First-principles data

formula; space group; case; functional; remark; result
ordered Sc0.5In0.5N; R-3m, #166; under uniaxial strain of +2.4% in the [1-100] direction; PET-MAD-S 1.6+D3(BJ) (machine-learned potential); -; frequency of the lowest Γ-point optical mode (negative values denote imaginary frequencies) 149.0 cm^-1
intermetallic AuCu2Sn3; Cm, #8; biaxially strained by -0.75% in the (001) plane; r2SCAN; -; calculated bandgap 0.00 eV
ZnSnPSb; I212121; -; PBEsol; without LO-TO splitting; maximum zone-center phonon frequency (no LO-TO splitting) 300 cm^-1
intermetallic Nb3Mo3Co7; R3m, #160; -; PBEsol; -; density of electronic states g(E) within roughly 0.4 eV on either side of the Fermi level 1.172 states/eV per atom